DFT results

AM05 gives cesium hexafluoroosmate(V) in R-3m (+0.5% [1-100] uniaxial strain) a net magnetic moment μ of 0.4 μ_B/atom.
SevenNet-l3i5 (machine-learned potential) gives Nb2TaMo in Fm-3m a Voigt–Reuss–Hill shear modulus of 22.32 GPa, an E_VRH of 64.61 GPa, a stiffness matrix element C11 of 257.0 GPa, a stiffness matrix element C12 of 179.5 GPa, a stiffness matrix element C44 of 15.17 GPa and a Hill-averaged Poisson ratio of 0.448.